Formula	System	Functional	Share of the named motion in the band [%]
OH-terminated α-cristobalite SiO2(101) with 4.9 single Si-OH groups per nm²	band of the bend of OH bonded to Hf and Si (mixed with the Si-O stretch of OH bonded to Si; bend of OH bonded to Si; the higher in wavenumber of 2 such; 2 modes per cell) at the reacting site before the step Hf-O-H* + SiCl4 → Hf-O-SiCl3* + HCl (earlier: HfCl4 binds at O-H and loses Cl as HCl, then H2O replaces the grafted group's Cl with OH, releasing HCl (three times)), 1.6 nm² supercell	r2SCAN+rVV10	36